Computed values

At the r2SCAN+rVV10 level, a Ti atom (bonded to 4 Cl, and to 2 O of the surface) of intact adsorbed TiCl4 on bare a-Al2O3 (surface concentration Γ = 0.90 nm⁻²) (remark: one small patch, and a learned potential made the glass; at best metastable, as a reacted form is lower) shows a shortest bond length Ti-Cl of 2.23 Å, a longest bond length Ti-Cl of 2.52 Å, a shortest bond length Ti-O (to the surface) of 1.98 Å, a longest bond length Ti-O (to the surface) of 2.04 Å and a height above the adsorbate-free surface's top heavy atom of 1.4 Å.
At the r2SCAN+rVV10 level, a Ti atom (in Cl3Ti; bonded to 3 Cl, and to 3 O of the surface) of reacted TiCl4 (split into Cl3Ti (on In and O) and Cl (on In)) on bixbyite In2O3 exposing an adsorbate-free (111) plane (surface concentration Γ = 0.56 nm⁻²) (remark: other products may be lower) shows a shortest bond length Ti-Cl of 2.20 Å, a longest bond length Ti-Cl of 2.52 Å, a shortest bond length Ti-O (to the surface) of 1.82 Å, a longest bond length Ti-O (to the surface) of 2.46 Å and a height above the adsorbate-free surface's top heavy atom of 1.0 Å.